| Formula | Symmetry | System | Functional | Modulus of rigidity (G) [GPa] | Young's modulus E [GPa] |
|---|---|---|---|---|---|
| FeTiTe | F-43m | - | r2SCAN | 83 | 212 |
| Mg3Cr2Si3O12 garnet | - | - | r2SCAN+U | 68.7 | 181 |
| ZnBeTe2 | P-4m2, #115 | - | r2SCAN+rVV10 | 32 | 81 |
| VRe2Ga | P4/mmm, #123 | without spin polarization | r2SCAN | 105 | 279 |